NiCu6Al (P4/mmm), Ag atom occupying a Cu lattice site (Ag_Cu) (next to 2 Al, 8 Cu and 2 Ni), 1 in 24 | r²SCAN | lattice constant a: 3.635 Å | lattice constant c: 7.118 Å | mean distance from the doped site to its 12 nearest neighbours: 2.609 Å | change in volume per atom: 1.671 %